Simulation summary

At the SevenNet-l3i5 (machine-learned potential) level, the calcium lead chloride CaPbCl<sub>4</sub> (R-3m) (periodic 1/1 multilayer) shows a volume per atom of 28 Å^3/atom. According to PBE, Ti2PdPtGeSi (P-4m2) (2 + 2 superlattice) has a density of 7.926 g/cm³, a mean nearest-neighbour distance of 2.558 Å, a unit-cell edge length a of 4.193 Å, a c-axis lattice parameter of 11.87 Å, an average distance between Pt and its 8 nearest neighbours of 2.573 Å and an average distance between Pd and its 8 nearest neighbours of 2.564 Å. According to PET-OMAD-S (machine-learned potential), CuPt-ordered GaAlAs2 (R3m) has a volume per atom of 23 Å^3/atom. According to PBE+D3(BJ), AlBSb<sub>2</sub> (P-4m2) has a formation enthalpy of 0.3 eV/atom. At the PBE+D3(BJ) level, a sheet of LaLuGeI2 (two layers, parallel, I over Lu) (remark: doubtful: the gap is so narrow that the bands may be crossed or inverted) shows a calculated smallest direct gap of 0.268 eV. According to WC, Al<sub>4</sub>SbAs<sub>3</sub> (P3m1) has a calculated bandgap energy of 0.5 eV. At the PBE level, α-titanium (remark: doubtful: the average over energy may be far from the value at the Fermi level itself, and can even change the other way) shows an electronic density of states near the Fermi level (within about 0.4 eV) of 1.262 states/eV per atom. At the PET-OMAD-S (machine-learned potential) level, PbCdSeS (R3m) shows a C<sub>44</sub> of 29.57 GPa, a maximum zone-centre vibrational frequency of the computational cell of 205.5 1/cm, a polycrystalline Poisson's ratio ν (Hill average) of 0.326, a speed of sound (longitudinal, polycrystalline) of 3.566 km/s, a shear sound speed (polycrystalline) of 1.811 km/s and a Debye temperature from elastic wave velocities of 210.0 K. According to PBEsol, the indium gallium nitride In<sub>2</sub>GaN<sub>3</sub> (P3m1) has a unit-cell edge length a of 3.410 Å, a c-axis lattice parameter of 8.411 Å, a density of 6.691 g/cm³, a mean nearest-neighbour distance of 2.046 Å and an average distance between Ga and its 4 nearest neighbours of 2.020 Å. At the r²SCAN level, Na2O (Pn-3m) shows a formation enthalpy of -1.1 eV/atom. As measured, Na2O (Fm-3m) has a formation enthalpy of -414.22 kJ/mol (298.15 K). At the PET-OMat-S (machine-learned potential) level, Cd4TeSSe2 (P3m1) (1 + 1 superlattice) shows a Hill shear modulus of 15.11 GPa, a VRH-averaged elastic modulus E of 40.59 GPa, a maximum zone-centre vibrational frequency of the computational cell of 253.2 1/cm, a polycrystalline Poisson's ratio ν (Hill average) of 0.343, a speed of sound (longitudinal, polycrystalline) of 3.480 km/s and a shear sound speed (polycrystalline) of 1.700 km/s. According to r²SCAN, a 2D form of InS (indium(II) sulfide) (bilayer, 180° twist, S above a hollow site) has a calculated bandgap energy of 1.8 eV.